When substitutional Nb on the W site next to Se vacancy in freestanding 2H-WSe2 monolayer is calculated with rev-vdW-DF2 (remark: a carrier spreads over the cell; not checked against measurements), the binding energy of the complex for neutral pair from neutral constituents (positive means attraction) is 0.04 eV.

When substitutional Re on the Mo site next to Se vacancy in freestanding 2H-MoSe2 monolayer is calculated with rev-vdW-DF2 (remark: not checked against measurements), the binding energy of the complex for neutral pair from neutral constituents (positive means attraction) is 0.69 eV.

When Co_W with adjacent adsorbed H in monolayer 2H-WS2 without substrate is calculated with HSE06 (remark: not checked against measurements), the binding energy of the complex for neutral pair from neutral constituents (positive means attraction) is 2.05 eV.

We ran RPBE on Si on Pt's site paired with one Pt vacancy in Pt2Si (I4/mmm) (remark: not checked against measurements) and found that its binding energy of the complex for Pt vacancy and Si on Pt's site (positive means attraction) is 0.40 eV.

When Rh_Si–V_Si defect complex in rhodium silicide (Rh2Si) (Pnma, No. 62) is calculated with r²SCAN (remark: not checked against measurements), the binding energy of the complex for Si vacancy and Rh on Si's site (positive means attraction) is 0.10 eV.

When Al-Lu divacancy in Al3Lu (Pm-3m) is calculated with PBEsol (remark: not checked against measurements), the binding energy of the complex for Al vacancy and Lu vacancy (positive means attraction) is -0.01 eV.

When C on B's site beside P on N's site in free-standing monolayer h-BN is calculated with HSE06 (remark: depends on the cell's size; not checked against measurements), the binding energy of the complex for neutral pair from neutral constituents (positive means attraction) is 1.05 eV.

When (P_S–V_S) pair, both in one S plane, in free-standing trigonal-prismatic (2H) monolayer MoS2 is calculated with r²SCAN+rVV10 (remark: not checked against measurements), the binding energy of the complex for neutral pair from neutral constituents (positive means attraction) is 0.13 eV.

We ran RPBE on Al on Li's site paired with one Li vacancy in LiAl (Fd-3m) (remark: not checked against measurements) and found that its binding energy of the complex for Li vacancy and Al on Li's site (positive means attraction) is 0.05 eV.

When Al_Y–V_Y defect complex in intermetallic Al2Y (Fd-3m, No. 227) is calculated with r²SCAN (remark: not checked against measurements), the binding energy of the complex for Y vacancy and Al on Y's site (positive means attraction) is -0.08 eV.

When Au_Al–V_Al defect complex in intermetallic AuAl (P2_1/m, No. 11) (unit cell angle β = 92°) is calculated with r²SCAN (remark: not checked against measurements), the binding energy of the complex for Al vacancy and Au on Al's site (positive means attraction) is 0.10 eV.

When Co_Si–V_Si defect complex in CoSi2 (cobalt disilicide) (Fm-3m, No. 225) is calculated with r²SCAN (remark: not checked against measurements; its lowest form is 2 × Si vacancy plus Co interstitial), the binding energy of the complex for 2 × Si vacancy and Co interstitial (positive means attraction) is 0.87 eV.

When Mo on Al's site paired with one Al vacancy in Mo3Al (Pm-3n) is calculated with r²SCAN (remark: not checked against measurements), the binding energy of the complex for Al vacancy and Mo on Al's site (positive means attraction) is 0.02 eV.

We ran r²SCAN on Si_Ru–V_Ru defect complex in ruthenium silicide (Ru2Si) (Pnma, No. 62) (remark: not checked against measurements) and found that its binding energy of the complex for Ru vacancy and Si on Ru's site (positive means attraction) is 0.32 eV.

When Au on Pt's site beside a vacancy of Se in free-standing monolayer 1T-PtSe2 is calculated with HSE06 (remark: depends on the cell's size; not checked against measurements), the binding energy of the complex for neutral pair from neutral constituents (positive means attraction) is 1.03 eV.

When Al_Re–V_Re defect complex in intermetallic Al6Re (Cmcm, No. 63) is calculated with r²SCAN (remark: not checked against measurements), the binding energy of the complex for Re vacancy and Al on Re's site (positive means attraction) is 0.07 eV.

When an adjacent top–bottom S vacancy pair in free-standing monolayer 1T-ZrS2 is calculated with r²SCAN+rVV10 (remark: depends on the cell's size; the same atoms are lower as another defect; not checked against measurements), the binding energy of the complex for neutral pair from neutral constituents (positive means attraction) is -0.51 eV.

We ran PBEsol on Ni_Al–V_Al defect complex in NiAl (nickel monoaluminide) (Pm-3m, No. 221) (remark: not checked against measurements; its lowest form is Ni vacancy plus 2 × Ni on Al's site) and found that its binding energy of the complex for Ni vacancy and 2 × Ni on Al's site (positive means attraction) is 0.22 eV.

We ran r²SCAN+rVV10 on Ta_Mo with adjacent adsorbed H in monolayer 2H-MoTe2 without substrate (remark: the same atoms are lower as another defect; not checked against measurements) and found that its binding energy of the complex for neutral pair from neutral constituents (positive means attraction) is 1.11 eV.

When Lu_Si–V_Si defect complex in LuSi (lutetium monosilicide) (Cmcm, No. 63) is calculated with r²SCAN (remark: not checked against measurements), the binding energy of the complex for Si vacancy and Lu on Si's site (positive means attraction) is 1.54 eV.

We ran PBEsol on Nb_Al–V_Al defect complex in Al3Nb (niobium trialuminide) (I4/mmm, No. 139) (Strukturbericht D0_22) (remark: not checked against measurements) and found that its binding energy of the complex for Al vacancy and Nb on Al's site (positive means attraction) is 0.36 eV.

We ran r²SCAN on paired Al and Ca vacancies in intermetallic Al4Ca (I4/mmm, No. 139) (remark: not checked against measurements) and found that its binding energy of the complex for Al vacancy and Ca vacancy (positive means attraction) is -0.01 eV.

When Ca-Si divacancy in CaSi2 (R-3m) is calculated with RPBE (remark: not checked against measurements), the binding energy of the complex for Si vacancy and Ca vacancy (positive means attraction) is -0.19 eV.

When Cu on Al's site paired with one Al vacancy in Cu2Al3 (P-3m1) is calculated with RPBE (remark: not checked against measurements; its lowest form is Cu vacancy plus 2 × Cu on Al's site), the binding energy of the complex for Cu vacancy and 2 × Cu on Al's site (positive means attraction) is 0.29 eV.

When paired Hf and Si vacancies in Hf2Si (dihafnium silicide) (I4/mcm, No. 140) is calculated with PBEsol (remark: not checked against measurements), the binding energy of the complex for Si vacancy and Hf vacancy (positive means attraction) is 0.54 eV.

When Hf on Al's site paired with one Al vacancy in HfAl (Cmcm) is calculated with PBEsol (remark: not checked against measurements), the binding energy of the complex for Al vacancy and Hf on Al's site (positive means attraction) is 0.29 eV.